Calculated properties

With HSE06 on r²SCAN geometries, we obtain for an O atom (bonded to 2 In, 1 Ga and 1 Zn; to 2 In and 1 Ga without the defect; 2.05 Å from the defect) at an O vacancy (charge 0; the missing O was bonded to 2 In and 1 Zn; nearest metals In at 1.8 Å, In at 1.9 Å, Zn at 2.0 Å, Ga at 3.0 Å and Zn at 3.4 Å) in a-InGaZnO4 obtained at a quenching rate of 3 K ps⁻¹ (remark: such values missed their lab check; a learned potential made the glass) a C_Q(¹⁷O) of 2.94 MHz.